Calculated properties

orthorhombic SrMg₂O₃ (space group Immm, No. 71), neutral oxygen vacancy (VO) by r2SCAN → change of the net moment by a vacancy 0.00 μB